DFT results

According to hybrid DFT (HSE06), a neutral native B interstitial in Al₂BAs₃ (space group Imm2, #44) (30-atom simulation cell, with respect to the elemental phases) (remark: doubtful: it includes the strain energy of another functional's geometry) has an energy of formation of 2.4 eV.

At the DFT (r2SCAN) level, Y₂Pd₆Sb₃ (space group P31m, #157) shows a density of states within about 0.4 eV of the Fermi energy of 0.426 states/eV per atom.

According to PET-OMat-S (machine-learned potential), CoNiSn₄ (space group R3̄m, #166) has a ΔHf of -0.1 eV atom⁻¹.

At the SOGGA level, a (101̄1)-oriented surface of MgNi₄P₂ (space group R3̄m, #166) (9.7-Å-thick slab) (remark: doubtful: it includes the strain energy of another functional's geometry) shows an E_surf of 1.8 J m-2.

According to hybrid DFT (HSE06), a neutral C antisite on the N site in AgNCO (space group R3̄, #148) (24-atom supercell) has a mean outward displacement of first-shell atoms from the defect site of 0.041 Å and a largest displacement of a host atom of 0.206 Å.

At the vdW-DF-C09 level, a neutral S vacancy defect (4-fold site) in Sc₂HfS₄ (space group Cmmm, #65) (28-atom supercell) shows a density of states within about 0.4 eV of the Fermi energy of 0.445 states/eV per atom.

At the DFT (r2SCAN) level, a (101̄0)-oriented surface of Ta₂MoN₃ (space group P6̄2m, #189) (13.4-Å-thick slab) shows a vacuum work function of 4.7 eV.

According to hybrid DFT (HSE06), a (110)-oriented surface of TiNb₂Mo (space group F4̄3m, #216) (9.1-Å-thick slab) has a calculated bandgap energy of 0.0 eV.

At the HSE12s level, Pd₆Ge₂S (space group P6̄2m, #189) shows a calculated bandgap energy of 0.0 eV.

According to HISS+SOC, In2Ga2PSb3 (space group P3m1) (remark: doubtful: the gap is so narrow that the bands may be crossed or inverted) has a calculated minimum vertical band gap of 0.056 eV.

According to SevenNet-l3i5 (machine-learned potential), Co₅GaAl₄ (space group P4/mmm, #123) has a mean atomic volume of 12 A^3/atom.

According to r²SCAN+D3(BJ), a neutral S vacancy defect (site 1 of 3) in TaSnS₃Se (space group P3m1, #156) (24-atom simulation cell, with respect to the elemental phases) has an energy of formation of 3.1 eV.

At the DFT (r2SCAN) level, a (100)-oriented surface of Mg₂MnSe₃ (space group Imm2, #44) (4.2-Å-thick slab) (remark: not the ground state) shows a CBM depth below vacuum of 3.5 eV.

At the WC level, a (100)-oriented surface of Ta₂NbGa₂ (space group P4/mbm, #127) (10.3-Å-thick slab) shows a vacuum work function of 4.2 eV.

At the DFT (r2SCAN) level, GdCuO2 (space group R-3m) shows a ΔHf of -2.5 eV atom⁻¹.

At the DFT (PBEsol) level, a (112̄0)-oriented surface of Ti₄CuAl₃ (space group R3m, #160) (7.1-Å-thick slab) shows a vacuum work function of 3.7 eV.

According to PET-OMAD-S (machine-learned potential), La₃Ag₂Zn (space group P4/mmm, #123) (remark: doubtful: it relaxed to a cell whose proportions differ from the given one's by over 8%) has a stiffness matrix element C44 of 21.30 GPa and a polycrystalline Poisson's ratio ν (Hill average) of 0.392.

According to MACE-MPA-0 (machine-learned potential), a neutral Se vacancy defect (next to 3 Cu and 1 Mn) in Cu₆MnWSe₈ (space group P4̄m2, #115) (32-atom simulation cell, with respect to the elemental phases) has an energy of formation of 1.7 eV.

According to hybrid DFT (HSE06), a (010)-oriented surface of Ca₂MgSbBi (space group Cmc2₁, #36) (8.7-Å-thick slab) has an E_surf of 0.6 J m-2.

At the mBEEF level, Te on the Br site (site 2 of 2) in K₂SrSnBr₆ (space group R3, #146) (16.7% Te substitution) (remark: doubtful) shows a total magnetic moment per cell of 0.500 μB and a largest atomic spin magnetic moment of 0.215 μB.

According to PET-OMat-S+D3(BJ) (machine-learned potential), BeS (space group P-3m1) has a mean atomic volume of 15 A^3/atom.

According to DFT (PBEsol), the (010) surface of BaMgF4 (space group Cmc21) (7.3 Å film) has an E_surf of 0.3 J m-2.

At the HSEsol level, the (010) surface of Al4PAsSb2 (space group Cm) (8.3 Å film) shows a VBM depth below vacuum of 5.6 eV.

At the DFT (PBEsol) level, Fe₅Co₇Pt₂ (space group C2/m, #12) (remark: doubtful: it relaxed to a cell whose proportions differ from the given one's by over 8%) shows a density of states within about 0.4 eV of the Fermi energy of 0.864 states/eV per atom, a spin polarization around the Fermi energy of -46.43 % and a largest atomic spin magnetic moment of 2.755 μB.